Calculated properties

Si2N2O (disilicon dinitride oxide) (space group Cmc21, orthorhombic), nitrogen-site carbon next to silicon-site phosphorus (C_N–P_Si), charge +1, C1 symmetry, atom: the defect's C, with 1 P and 2 Si as neighbours by r2SCAN => highest local vibrational mode (LVM) frequency with only this atom allowed to move 950 cm^-1, middle principal Einstein frequency of the atom with the rest of the lattice held fixed 866 cm^-1, single-atom vibrational frequency in the softest direction with all other atoms frozen 446 cm^-1
(2×1)-reconstructed Si(100) surface with each dimer atom capped by a single Cl, etch step (*Si)2(*SiCl)SiCl + FNO(g) → (*Si)(*SiCl)SiClF + *Si(NO) (FNO breaking the Si-Si back bond), 1.18 nm² cell by r2SCAN+rVV10 => zero-point energy correction to the adsorption energy prior to reaction 0.02 eV
an extra Br atom in amorphous Ta36Si14N50, mean over cells by r2SCAN (remark: not checked against measurements; a most stable site has a host atom moved to another place, and a lower one may have been missed; the glass itself settled at a site, which makes this unsure; a learned potential made the glass) => ΔE_ZPE for the solution energy at the most stable site from Br2(g) 0.02 eV
Si nitride Si-N scission by HF (SiF3-NHSiH3 cluster, aqueous phase), 1 further explicit water, etchant at 1 mol/L, associative path by LC-ωPBE-D3(BJ)/SMD//B3LYP-D4 (remark: this method missed its lab check; rough, as its top isn't a saddle; ωB97M-V's Si-N barriers are far below those from measured etch rates) => overall free-energy barrier ΔG‡ (25 °C, largest climb from the reactants or any earlier minimum) 56.0 kJ mol⁻¹, log10 k (Eyring, per bond, k in s⁻¹, 25 °C, 1 M etchant) 3.0
a-GaZnO (Ga:Zn = 2:1), O atom (bonded to 2 Ga and 1 Zn; 3.13 Å from the defect) at an O vacancy (charge 0; the missing O was bonded to 2 Ga and 1 Zn; nearest metals Ga at 1.7 Å, Zn at 1.7 Å, Ga at 2.4 Å, Ga at 3.2 Å and Ga at 3.5 Å) by r2SCAN (remark: not checked against measurements; a learned potential made the glass; with the core hole its sign may differ) => initial-state O 1s core-level binding energy shift relative to the O average in the defect-free film -0.10 eV, O 1s BE shift (initial state only, same atom, defective minus pristine) -0.23 eV
the gas-phase protolysis Ru(OH)Cl3 + H2O → Ru(OH)2Cl2 + HCl by transition-state theory with Eckart tunneling on r2SCAN-D4//ωB97X-D3(BJ) (remark: the same calculation in ωB97M-V missed its lab check on rates) => log₁₀ of the second-order rate constant (cm³ molecule⁻¹ s⁻¹) in the infinite-pressure limit at 100 °C -13.4, log₁₀ of the second-order rate constant (cm³ molecule⁻¹ s⁻¹) in the infinite-pressure limit at 200 °C -13.4, log₁₀ of the second-order rate constant (cm³ molecule⁻¹ s⁻¹) in the infinite-pressure limit at 300 °C -13.4, log₁₀ of the second-order rate constant (cm³ molecule⁻¹ s⁻¹) in the infinite-pressure limit at 400 °C -13.4
zincblende SiGe, germanium-site tin next to a silicon monovacancy (Sn_Ge–V_Si), an ordered alloy, charge -1, spin 1/2, about Cs symmetry, nucleus: Si with 4 Ge at 2.39 to 2.40 Å, 7.14 Å from the atom with the most spin, mean of 2 alike by DD-PBE0 on HSE06 geometries (remark: sensitive to the k-mesh; the isotropic part lacks core polarization) => ²⁹Si a_iso -3.78 MHz, anisotropic part b of the silicon-29 hyperfine interaction (where A∥ = a + 2b) -1.80 MHz
h-boron nitride (space group P63/mmc, hexagonal), nitrogen monovacancy next to the hydrogen interstitial (V_N–H_i), at the measured lattice, charge 0, atom: N with 3 B at 1.46 to 1.51 Å, 2.4 Å from the defect by HSE06 ΔSCF on r2SCAN geometries (remark: such values missed their lab check) => N 1s core-level shift relative to the perfect crystal 0.16 eV
MgO (magnesia) (space group Fm-3m, cubic), magnesium-site lithium next to an oxygen monovacancy (Li_Mg–V_O), charge +1, atom: Mg with 5 O at 1.96 to 2.07 Å, 2.3 Å from the defect by r2SCAN ΔSCF (remark: such values missed their lab check, which had only other elements; the frozen core may make Mg's shifts 10 to 20% too large) => Mg 2p core-level shift relative to the perfect crystal 0.72 eV, Mg 2p initial-state CLS vs. defect-free bulk 0.76 eV, final-state contribution to the Mg 2p core-level shift relative to the perfect crystal -0.04 eV
4H-silicon carbide (space group P63mc, hexagonal), carbon-site fluorine next to antisite silicon on the carbon sublattice (F_C–Si_C), in its lowest form at each charge by DD-r2SCAN (remark: not checked against measurements) => minimum principal component of the elastic dipole tensor for q = 0 (positive = expansive) 8.6 eV, intermediate eigenvalue of the elastic dipole tensor in charge state 0 (positive for lattice expansion) 32.0 eV, largest principal value of the elastic dipole tensor in charge state 0 (positive for lattice expansion) 49.3 eV
the reaction Al(CH3)3Cl* + ZrCl3* → Al(CH3)2Cl* + Zr(CH3)Cl3* on Al-terminated D023-ZrAl3(110) by rev-vdW-DF2 (remark: this method puts whole depositions too far uphill) => reaction energy with each species adsorbed separately -1.18 eV
amorphous mixed oxide of indium, gallium and zinc in the atomic proportions 4:1:1, O atom (neighbours In at 2.03 Å (which has 5 O), In at 2.12 Å (5 O), In at 2.16 Å (5 O); 2.71 Å from the defect) at an O vacancy holding one H (charge +1; as H on metal; the missing O was bonded to 3 In; nearest metals In at 2.1 Å, In at 2.3 Å, In at 2.5 Å, In at 3.1 Å and In at 3.2 Å) by HSE06 on r2SCAN geometries (remark: such values missed their lab check; a learned potential made the glass) => oxygen-17 quadrupolar coupling C_Q 5.60 MHz, quadrupolar asymmetry parameter η_Q 0.39
α-AlF3(11-20), reaction Al(NH3)* + NH3(g) → Al(NH3)2* at a top Al atom (originally bonded to 5 F), 1.39 nm² cell by ωB97M-V//r2SCAN+rVV10 (remark: not checked against measurements; a state may be metastable) => ligand uptake energy (negative = exothermic) -1.36 eV
the reaction NH3* + F* → NH2* + HF* on Mo/Si-terminated tetragonal MoSi2(110) by optB88-vdW//rev-vdW-DF2 (remark: not checked against measurements) => reaction energy with each species adsorbed separately 1.06 eV
fluorinated (-111) facet of m-HfO2 (θ_F = 18.3 nm⁻²), surface F atom (bonded to 2 Hf; 3.1 Å below the adsorbate-free surface's top heavy atom) beside intact adsorbed SiMe3(OMe), coverage 0.76 per nm² by r2SCAN on r2SCAN+rVV10 geometries (remark: the surface is metastable, as it has a lower form; a bond of the surface opens) => ground-state Bader charge of F -0.76 e, Q_Bader of F (final state, incl. core-hole charge) -0.03 e
complex of Ru(CH3)3Cl with Al(CH3)2Cl formed when Ru(CH3)2Cl2 and Al(CH3)3 exchange ligands in the gas phase, triplet by r2SCAN-D4//ωB97X-D3(BJ) (remark: not checked against measurements) => H − H(separated reactants) at 298 K -153.2 kJ mol⁻¹
Zn2SnO4 (P4122) with Sb replacing 12.5% of the Sn atoms, i.e. 1.5×10²¹ Sb atoms per cm³, periodic array of neutral dopants, at the undoped r2SCAN lattice, no spin-orbit coupling by r2SCAN (remark: the same calculation in HSE06 missed its lab check) => electron optical mass parallel to c for the rigid-band host at equal carrier concentration 0.465 m_e, in-plane (⊥ c) electron optical mass for the rigid-band host at equal carrier concentration 0.474 m_e
Ti2AlN (space group P63/mmc, hexagonal), vacancy-mediated migration of silver, on Al's site, paired with a vacancy of Al by optB86b-vdW on r2SCAN geometries (remark: not checked against measurements) => vacancy–solute binding energy, positive for attraction -0.04 eV
orthorhombic Sb2Se3 (space group Pnma), interstitial Cr by r2SCAN+rVV10 with HSE06 band edges (remark: a lower state may be missing; less sure for a partly filled d or f shell; a charge may not be stable) => transition level (3−/1−) above E_v 1.25 eV, transition level (3−/1−) below E_c 0.17 eV
Cu(100), with half a layer of Cl in fourfold hollows (c(2×2)), recoil ejection of Cu from the surface, kick along the outward normal to the Cu atom, which has 8 Cu-Cu and 2 Cu-Cl bonds to the surface and lies 1.66 Å below the highest atom, 1.01 nm² cell at 0 K by PBEsol on r2SCAN geometries (remark: the same calculation in r2SCAN missed its lab check on differences between elements' cohesive energies) => unrelaxed binding energy of Cu (cost of removal as a neutral atom, all atoms fixed) 4.43 eV
OH-terminated AlN(0001) with H2O replacing OH on one in four of the top Al atoms, surface Al atom (bonded to 3 N, and to O of the adsorbate; 1.8 Å below the adsorbate-free surface's top heavy atom) beside reacted acetic acid (split into C2H3O2 (on Al) and H (on O)), coverage 1.00 per nm² by r2SCAN ΔSCF on r2SCAN+rVV10 geometries (remark: its lab check passed, but had no case like this; the slab has an unscreened polarization field; the surface is metastable, as it has a lower form; other products may be lower) => final-state contribution to the Al 2p3/2 core-level shift relative to the substrate peak 0.20 eV
Ge4SeS3 (space group P-1), interstitial Ta, an ordered alloy by r2SCAN+rVV10 with HSE06 band edges (remark: a lower state may be missing; a charge may not be stable) => zero-phonon line (ZPL) for electron capture at q = +2 0.84 eV
N vacancy near the interface of SiO2 on the polar faces of Al0.25Ga0.75N, 5.8 Å into the Al0.25Ga0.75N from interface 2, the N face, (000-1), of Al0.25Ga0.75N against SiO2, at a site bonded to 2 Al + 2 Ga by HISS (remark: one site in one model; includes a wider rearrangement of the stack; not converged with the cell's size; an unsure charge correction; the same calculation in HSE06 missed its lab check) => defect transition level (+3/+1) above E_V of Al0.25Ga0.75N 1.23 eV
gas-phase reaction MoO(CH3O)3Cl + CH3OH → MoO(CH3O)4 + HCl by transition-state theory with Eckart tunneling on PW6B95-D3(BJ)//ωB97X-D3(BJ) (remark: the same calculation in ωB97M-V missed its lab check on rates) => log₁₀ of the second-order rate constant (cm³ molecule⁻¹ s⁻¹) in the infinite-pressure limit at 100 °C -16.2, log₁₀ of the second-order rate constant (cm³ molecule⁻¹ s⁻¹) in the infinite-pressure limit at 200 °C -16.0, log₁₀ of the second-order rate constant (cm³ molecule⁻¹ s⁻¹) in the infinite-pressure limit at 300 °C -15.8, log₁₀ of the second-order rate constant (cm³ molecule⁻¹ s⁻¹) in the infinite-pressure limit at 400 °C -15.6